With PET-OMat-S (machine-learned potential), we obtain for Ni3HgAl2 (space group #123) a bulk elastic modulus of 138 GPa.
With PBEsol+SOC, we obtain for Np (space group #129) (+2.4% biaxial strain in the (001) plane) a N(E) within ~0.2 eV of EF of 2.899 states/eV per atom and a mean Fermi speed of 1.434 10⁵ m/s.